* Ga₂SeS, two-dimensional crystal, 180°-twisted bilayer, S-on-Ga stacking: HSE06@PBE (remark: doubtful) E_vac − E_VBM 5.9 eV